First-principles data

cyclic C(CH₃)(SiH₂)CHCHCHCH adsorbed on the Si-terminated HfSi(210) surface (lattice parameters b < c < a) by rev-vdW-DF2 -> internal C-Si bond length of the adsorbate 1.96 Å, length of the longest Si-H bond within the adsorbed species 1.62 Å